{"compound": "ScAl3", "space_group": "#221", "system": "point defect O_{i}", "method": "r2SCAN + defect scattering theory", "remark": "not checked against measurements", "specific residual resistivity (dilute limit) [μΩ cm per at.%]": 15.5}
{"compound": "amorphous InGaZnO_x (In/Ga/Zn molar ratio 5/1/6)", "system": "O atom (neighbours Ga at 1.83 Å (which has 4 O), Zn at 2.05 Å (4 O), Zn at 2.08 Å (5 O), In at 2.25 Å (6 O)), pristine structure from quench run 2, 1 eV line broadening, absolute energy scale set by the measured peak of ZnO", "method": "r2SCAN with half a core hole", "remark": "not checked against measurements; a learned potential made the glass", "O K-edge XAS peak cross-section (1st of 2 peaks) [Mb]": 1.09, "O K-edge XAS intensity at the top of peak 2 of 2 (as a cross section) [Mb]": 1.30}